Calculated properties

a pair of neutral V and Hg atoms in vacuum (state: lowest found, ratio: interaction energy / unscreened nuclear repulsion energy) was studied in scalar-relativistic r2SCAN (remark: not checked against measurements), where its screening function χ at an internuclear separation of 0.7 Å equals 0.0198, its screening function χ at an internuclear separation of 0.8 Å equals 0.0133 and its screening function χ at an internuclear separation of 0.9 Å equals 0.00916.